Computed values

amorphous-phase InGaZnO$_{4}$, Zn atom (bonded to 5 O at 1.97 to 2.17 Å), melt-quench model no. 8, without defects by LAK on r2SCAN geometries (remark: such values missed their lab check; a learned potential made the glass) → nuclear quadrupole coupling constant C_Q of ⁶⁷Zn -15.1 MHz